Within DFT-r2SCAN, monoclinic Tl2SrF8 [#12] is found to have a formation energy from the elements of -2.64 eV per atom.

tetragonal ZrPd4Zn5 [#123] was studied in DFT-r2SCAN, where its avg. Bader charge (Zr) equals 1.05 e, its avg. Bader charge (Pd) equals -0.51 e and its avg. Bader charge (Zn) equals 0.20 e.

Within r2SCAN+rVV10, trigonal KMgPuBr6 [#163] is found to have a net spin moment of 0.56 μ_B/atom.

Within DFT-HSE06, monoclinic Nd2MgFeO6 [#14] (remark: 4f levels left out) is found to have a calculated E_g^dir of 2.07 eV.

orthorhombic V12FeAl3 [#47] was studied in DFT-r2SCAN, where its iron electric field gradient (V_zz) equals 0.32 ×10²¹ V/m² and its (V_xx − V_yy)/V_zz at the Fe site equals 0.78.

rhombohedral Rb4MnBr6 [#167] was studied in DFT-HSE06, where its calculated energy gap equals 4.71 eV.

tetragonal Na2CaAsF [#123] was studied in DFT-HSE06, where its calculated E_g^dir equals 1.99 eV and its calculated band gap with SOC equals 1.83 eV.

monoclinic MgTi2Pd8 [#12] was studied in DFT-r2SCAN, where its formation energy from the elements equals -0.56 eV per atom.